Computed values

Task: estimate the r²SCAN + spin-orbit coupling result for CB electrons in BaP8 [P-1] (remark: The undoped crystal's own electrons and holes change the coefficient by 10 μV/K or more up to 10¹⁸ per cm³ at 900 K, and the second set's often at heavier doping and lower temperature too. Those values hang on the gap, and on giving electrons and holes the same relaxation time. r2SCAN usually makes a gap too narrow. HSE06 gives these bands a gap of 1.44 eV).
Answer: (PF/τ)_max (900 K) 35 ×10¹⁰ W/(m K² s)

Q: What does HSE06 + spin-orbit coupling give for free holes in SrNa2P4O12 [P4/nbm]?
A: The (PF/τ)_max (900 K) is 9.0 ×10¹⁰ W/(m K² s).

Q: What does HSE06 + spin-orbit coupling give for free holes in AuYBa2O6 [Fm-3m]?
A: The (PF/τ)_max (300 K) is 16 ×10¹⁰ W/(m K² s), the (PF/τ)_max (600 K) is 30 ×10¹⁰ W/(m K² s) and the (PF/τ)_max (900 K) is 37 ×10¹⁰ W/(m K² s).

Q: What does r²SCAN + spin-orbit coupling give for free holes in ordered Ba0.8Sr0.2Te [R-3m]?
A: The max. power factor/τ (Seebeck magnitude ≥ 100 μV/K, T = 600 K) is 13 ×10¹⁰ W/(m K² s).

Q: What does r²SCAN + spin-orbit coupling give for free holes in 21R-silicon carbide [R3m]?
A: The (PF/τ)_max (300 K) is 12 ×10¹⁰ W/(m K² s) and the (PF/τ)_max (900 K) is 59 ×10¹⁰ W/(m K² s).

Q: What does HSE06 + spin-orbit coupling give for free holes in Al2Ge2O7 [C2/c] (remark: The holes are so heavy that they may hop rather than move in bands, which the calculation assumes)?
A: The (PF/τ)_max (300 K) is 10 ×10¹⁰ W/(m K² s), the (PF/τ)_max (600 K) is 17 ×10¹⁰ W/(m K² s) and the (PF/τ)_max (900 K) is 18 ×10¹⁰ W/(m K² s).

Q: What does r²SCAN + spin-orbit coupling give for CB electrons in Zr8Sc2O19 [P-4m2]?
A: The (PF/τ)_max (300 K) is 2.3 ×10¹⁰ W/(m K² s), the (PF/τ)_max (600 K) is 4.5 ×10¹⁰ W/(m K² s) and the (PF/τ)_max (900 K) is 6.6 ×10¹⁰ W/(m K² s).

Task: estimate the HSE06 + spin-orbit coupling result for free holes in RhAgGeS4 [Imma].
Answer: max. power factor/τ (Seebeck magnitude ≥ 100 μV/K, T = 300 K) 16 ×10¹⁰ W/(m K² s)